Simulation summary

Compound & Symmetry & System & Method & Formation energy [eV/atom] & experiment \\
\hline
Ruddlesden–Popper Sr4Ru3O10 & Cmce & - & r2SCAN & -2.18 & - \\
SbS & P21/c & - & r²SCAN+rVV10 & -0.22 & - \\
CsHg4Ga5Se12 & P1 & - & r²SCAN+rVV10 & -0.64 & - \\
Ba3Ir2O9 & R-3c & - & r2SCAN & -1.91 & - \\
MnFe2Co3 & P4/mmm & - & r2SCAN & -0.23 & - \\
Pd15TcSe32 & P1 & spin-unpolarized & r2SCAN & -0.29 & - \\
Sr7Mg16PtP16 & Cm & - & PBEsol & -0.87 & - \\
Cu5Au4 & I4/mmm & - & r2SCAN & -0.04 & - \\
Bi2TeO6 & C2/c & - & HSE06 & -0.96 & - \\
Ba3Mn2IrO9 & R-3m & - & r2SCAN & -2.33 & - \\
baddeleyite-type HfO2 & - & - & PBE0 & -3.65 & formation enthalpy = -1144.7 kJ/mol (monoclinic, 298 K) \\
CaCoSi4O10 & P4/ncc & - & r²SCAN+U & -2.94 & - \\